With r²SCAN, we obtain for β-Mo2HfO8 ((001) biaxial strain, ε = -1%) a lowest optical phonon at the zone centre (negative if imaginary) of 66.48 cm⁻¹.
Calculations on GaAlP2 in P-4m2 (+6.75% shear strain between [100] and [001]) with LDA yield an energy relative to the unstrained cell of 18.43 meV/atom and a shear stress of 4.394 GPa.